DFT results

| compound | system | theory | remark | result |
|---|---|---|---|---|
| amorphous SiO₂ film surface with an areal OH density of 4.1/nm² | reaction Ru(C6H6)(chd) → Ru(C6H6)* + chd (Ru(C6H6)(chd) = (benzene)(1,3-cyclohexadiene)ruthenium) at a full inhibitor layer of (dimethylamino)trimethylsilane (bound by SiMe3(NMe2) + H* → SiC3H9* + C2H7N; 2.8 per nm²), 1.45 nm² of surface per supercell | HSE06-D3(BJ)//r²SCAN+rVV10 | not checked against measurements; a higher saddle may lie on the way; from a constrained structure, not a true saddle; one patch of a glass that a learned potential made; the constraint may raise the top; the slab has a lower form; the true top may be higher | energy of the transition state with respect to the separated reactants 4.07 eV; energy barrier with respect to the adsorbed state 4.75 eV; transition-state destabilization by the inhibitor (positive if raised), inhibited minus uninhibited surface at their respective best sites 3.35 eV |
| amorphous HfO₂ film surface with an areal OH density of 6.7/nm² | reaction O-H* + Hf(OtBu)4 → O-Hf(OtBu)3* + tBuOH (Hf(OtBu)4 = tetrakis(tert-butoxo)hafnium) at a full inhibitor layer of butylphosphonic acid (bound by BuPO3H2 + OH* → PC4H10O3* + H2O; 3.3 per nm²), less one molecule per cell,, 1.19 nm² of surface per supercell | optB88-vdW//r²SCAN+rVV10 | not checked against measurements; a surface atom is drawn up, over an unknown barrier; an unconfirmed saddle; one patch of a glass that a learned potential made | energy of the transition state with respect to the separated reactants -0.76 eV; transition-state destabilization by the inhibitor (positive if raised), inhibited minus uninhibited surface at their respective best sites 1.29 eV |
| bare W(110) | reaction [C5H7O2]* + Mo(MeCp)(CO)2(NO) → [C5H7O2]Mo(MeCp)(CO)(NO)* + CO (Mo(MeCp)(CO)2(NO) = dicarbonyl(methylcyclopentadienyl)(nitrosyl)molybdenum) at a full inhibitor layer of acetylacetone (enol) (bound by Hacac → C5H7O2* + ½ H2; 2.7 per nm²), 1.48 nm² cell | r²SCAN+rVV10 | not checked against measurements; a spectator ligand has slipped on or left its metal; an unconfirmed saddle | energy of the transition state with respect to the separated reactants 1.76 eV; energy barrier with respect to the adsorbed state 2.39 eV |
| TiN (100), bare | reaction CoCp(CO)2 → Co(CO)2* + C5H5* (CoCp(CO)2 = dicarbonyl(cyclopentadienyl)cobalt), 1.16 nm² of surface per supercell | optB88-vdW//r²SCAN+rVV10 | r2SCAN+rVV10 missed its lab check on barriers; a higher saddle may lie on the way; a lower path may exist; the saddle may be that of another motion | energy of the transition state with respect to the separated reactants -0.98 eV |